formula; functional; average Bader charge of Pb [e]; average Bader charge of Zr [e]; average Bader charge of O [e]
cubic lead zirconium oxide; r²SCAN; 1.40; 2.68; -1.36